Q: What does r2SCAN give for an O atom (bonded to 4 Zn; 3.24 Å from the defect) at interstitial H (charge -1; as H on metal; nearest metals Zn at 1.6 Å, Zn at 1.8 Å, Zn at 3.0 Å, Zn at 3.0 Å and Zn at 3.2 Å) in amorphous Ga-Zn oxide (Ga:Zn = 1:5) (remark: not checked against measurements; a learned potential made the glass; usually not the lowest form at this charge; without the cell's charged background, about 0.2 eV higher per unit of positive charge; with the core hole its sign may differ)?
A: The O 1s binding energy shift without final-state effects, relative to the O average in the defect-free film is -0.40 eV and the initial-state oxygen 1s core-electron binding energy minus that of the same atom without the defect is 0.02 eV.